DFT results

YF$_3$(010) + 1 YF$_3$ unit, reaction Y(CH3)2* + F* + Al(CH3)3(g) → Y(CH3)3* + AlF(CH3)2(g) at the added Y atom (originally bonded to 6 F), 1.66 nm² slab cell / RPBE//r2SCAN+rVV10 (remark: not checked against measurements) / reaction energy of the ligand's uptake: 1.21 eV